DFT results

Within r2SCAN, an isolated Mo solute atom in CHf5N4 (R-3m, #166) is found to have a ΔH_sol(Mo) of 0.61 eV, an E_sol(Mo) at the solubility limit of 0.76 eV and a Mo solute misfit volume ΔV of -3.1 Å³. Within r2SCAN, an isolated Mo solute atom in Co3GaZr2 (P6_3/mmc, #194) is found to have a ΔH_sol(Mo) of 0.36 eV, an E_sol(Mo) at the solubility limit of 0.36 eV and a Mo solute misfit volume ΔV of 7.4 Å³. An isolated Mo solute atom in Hf2N3Zr2 (C2/m, #12) was studied in r2SCAN, where its ΔH_sol(Mo) equals 1.78 eV, its E_sol(Mo) at the solubility limit equals 1.94 eV and its Mo solute misfit volume ΔV equals -4.2 Å³. An isolated Mo solute atom in Nb8Ta (I4/mmm, #139) was studied in PBEsol, where its ΔH_sol(Mo) equals -0.25 eV, its E_sol(Mo) at the solubility limit equals 0.18 eV and its Mo solute misfit volume ΔV equals -2.6 Å³.